Calculated properties

A (10-10)-oriented surface of Sc3RhNi2Sn3 in P-62m (12.6 Å thick film) was studied in GGA-PBEsol, where its density of states within about 0.2 eV of the Fermi level equals 0.626 states/eV per atom.
Within GGA-PBEsol, a (001)-oriented surface of TiPd4Ni3Ge4 in P-42m (12.8 Å thick film) is found to have a density of states within about 0.2 eV of the Fermi level of 0.786 states/eV per atom, a spin polarisation near the Fermi level of 2.48 % and a largest spin moment on one atom of 0.117 μB.
A (100)-oriented surface of SrZn2GeSi in I4mm (6.5 Å thick film) was studied in HSE06 hybrid DFT (remark: doubtful), where its density of states within about 0.2 eV of the Fermi level equals 0.364 states/eV per atom.
Within MVS, a (11-20)-oriented surface of Ba2CuZn in R3m (8.9 Å thick film) is found to have a density of states within about 0.2 eV of the Fermi level of 0.971 states/eV per atom.
Within GGA-PBEsol, a (11-20)-oriented surface of V2GaC in P63/mmc (5.8 Å thick film) is found to have a density of states within about 0.2 eV of the Fermi level of 0.612 states/eV per atom.
La2Y3 in R-3m was studied in vdW-DF-cx, where its density of states within about 0.2 eV of the Fermi level equals 1.391 states/eV per atom.
Within rMS-RPBEl, a (100)-oriented surface of AuCu2Zn in I4/mmm (5.6 Å thick film) is found to have a density of states within about 0.2 eV of the Fermi level of 0.314 states/eV per atom.
Within vdW-DF3-opt1, Pd3Ge4 in R-3m is found to have a density of states within about 0.2 eV of the Fermi level of 0.393 states/eV per atom.
A (100)-oriented surface of AgIn5Sb in I4mm (4.9 Å thick film) was studied in HSE06 hybrid DFT (remark: doubtful), where its density of states within about 0.2 eV of the Fermi level equals 0.288 states/eV per atom.
Within vdW-DF, a (010)-oriented surface of Hf3Ni2Zn9 in Immm (9.1 Å thick film) is found to have a density of states within about 0.2 eV of the Fermi level of 0.622 states/eV per atom.
Within v2-sregTM, the (11-20) surface of Ba2MgSn6 in P-3m1 (10.4 Å film) is found to have a density of states within about 0.2 eV of the Fermi level of 0.428 states/eV per atom.
Within GGA-PBEsol, a (001)-oriented surface of Sc3GeTe2 in Fddd (18.0 Å thick film) is found to have a density of states within about 0.2 eV of the Fermi level of 0.458 states/eV per atom.
Within r2SCAN meta-GGA, the (001) surface of AuAg in Imma (12.1 Å film) is found to have a density of states within about 0.2 eV of the Fermi level of 0.293 states/eV per atom.
The (101) surface of MoCuAl4 in P4/mmm (10.1 Å film) was studied in vdW-DF3-opt1, where its density of states within about 0.2 eV of the Fermi level equals 0.657 states/eV per atom.
TaNi5 in Cmmm was studied in r2SCAN meta-GGA, where its density of states within about 0.2 eV of the Fermi level equals 0.795 states/eV per atom.
A (010)-oriented surface of Sr2ZnGa2 in C2/m (9.4 Å thick film) was studied in r2SCAN meta-GGA, where its density of states within about 0.2 eV of the Fermi level equals 0.565 states/eV per atom.
A (11-20)-cut slab of Ni2AgIn2 (~9 Å thick, outermost Ag replaced by Pd) was studied in GGA-PBEsol (remark: doubtful), where its density of states within about 0.2 eV of the Fermi level equals 0.542 states/eV per atom.
BaIrAs2 in Cmcm was studied in SOGGA, where its density of states within about 0.2 eV of the Fermi level equals 0.433 states/eV per atom.
A (101)-oriented surface of Nb5SiAs2 in I4/mcm (11.4 Å thick film) was studied in r²SCAN+SOC, where its density of states within about 0.2 eV of the Fermi level equals 0.545 states/eV per atom.
Within GGA-PBEsol, the (001) surface of BaAgVTe3 in P21/m (9.5 Å film) is found to have a density of states within about 0.2 eV of the Fermi level of 0.575 states/eV per atom, a spin polarisation near the Fermi level of 99.93 % and a largest spin moment on one atom of 2.066 μB.
A (11-20)-oriented surface of Sr2NiCu3Si2 in P3m1 (6.1 Å thick film) was studied in HSE03, where its density of states within about 0.2 eV of the Fermi level equals 0.546 states/eV per atom.
Within GGA-PBEsol, a (11-20)-oriented surface of PdAl4Si in R-3m (4.2 Å thick film) (remark: doubtful) is found to have a density of states within about 0.2 eV of the Fermi level of 0.437 states/eV per atom.
Within SCAN+rVV10, YPd2Ge2 in I4/mmm is found to have a density of states within about 0.2 eV of the Fermi level of 0.497 states/eV per atom.
Within r2SCAN meta-GGA, a (001)-oriented surface of CrRu3 in Pmmn (9.2 Å thick film) is found to have a density of states within about 0.2 eV of the Fermi level of 0.937 states/eV per atom.
A (110)-oriented surface of Mn2NiAl3 in P4/mmm (7.8 Å thick film) was studied in DFT-LDA, where its density of states within about 0.2 eV of the Fermi level equals 0.702 states/eV per atom, its spin polarisation near the Fermi level equals -25.99 % and its largest spin moment on one atom equals 3.126 μB.
Within HSE06 hybrid DFT, a (0001)-oriented surface of hcp Ba (7.1 Å thick film) is found to have a density of states within about 0.2 eV of the Fermi level of 1.798 states/eV per atom.
The (010) surface of Sc6Cu5Zn in Cmmm (20.5 Å film) was studied in HSE06 hybrid DFT, where its density of states within about 0.2 eV of the Fermi level equals 0.533 states/eV per atom.
Within r²SCAN+D3(BJ), the (100) surface of ScZrIn in I4mm (6.6 Å film) is found to have a density of states within about 0.2 eV of the Fermi level of 1.248 states/eV per atom.
Within r²SCAN+SOC, a (010)-oriented surface of V9W in P21/m (6.3 Å thick film) is found to have a density of states within about 0.2 eV of the Fermi level of 1.422 states/eV per atom.
The (101) surface of Sr2PdIn2Sn4 in I4/mmm (17.0 Å film) was studied in r2SCAN meta-GGA, where its density of states within about 0.2 eV of the Fermi level equals 0.434 states/eV per atom.
The (101) surface of MoIr5Al4 in P4/mmm (11.4 Å film) was studied in GGA-PBEsol, where its density of states within about 0.2 eV of the Fermi level equals 0.394 states/eV per atom.
Within r2SCAN meta-GGA, a (100)-oriented surface of Au5Ag4 in I4/mmm (13.0 Å thick film) (remark: doubtful) is found to have a density of states within about 0.2 eV of the Fermi level of 0.213 states/eV per atom.